- free-standing ($\bar{1}$01) slab of monoclinic (P21/c) HfO$_{2}$ with 8 cation layers, HCl adsorbed on both faces, 3 per 35 Å² on each: LDA on r²SCAN+rVV10 geometries (remark: not checked against measurements; some molecules are loosely bound and turn easily; sensitive to the arrangement of H) magnitude of the vacuum-level step across the film 0.00 eV